monoclinic gallia, nearest-neighbor V_Ga–Zr_Ga pair, Ga site of CN 4 (mean Ga–O 1.84 Å) plus Ga site of CN 6 (mean Ga–O 2.00 Å), net spin 1 μB at charge -1, 0 μB at charge -2, metastable at charges -1 and -2 by HSE06 (remark: one charge is never the lowest (negative U)) => (2-/-) CTL above the VBM 2.09 eV, (2-/-) CTL below the CBM 2.12 eV
α-aluminium oxide, Cu_i center, spin-polarized, total moment 0 μB at charge state +1 and 1 μB at charge state 0 by r²SCAN (remark: one charge is never the lowest (negative U); this method missed its lab check) => (0/+) CTL above the VBM 6.81 eV, (0/+) CTL below the CBM 0.34 eV
yttrium aluminum garnet (Y3Al5O12), Re_Al center, Wyckoff 16a site, 6-fold coordinated by O, mean neighbour distance 1.92 Å by HSE06 (remark: spin-orbit coupling matters here, and is left out; less sure for a partly filled d or f shell; a charge may not be stable; the host's gap may be too narrow) => (-/0) CTL above the VBM 5.64 eV, (-/0) CTL below the CBM 0.65 eV, (2-/-) CTL above the VBM 5.69 eV, (2-/-) CTL below the CBM 0.60 eV
cubic yttrium(III) oxide (space group Ia-3), Ge_Y center, Y site, CN = 6 (O), d_avg = 2.28 Å, M = 1 μB (q = 0), 0 μB (q = -1) by HSE06 (remark: one charge is never the lowest (negative U)) => (-/0) CTL above the VBM 3.06 eV, (-/0) CTL below the CBM 2.60 eV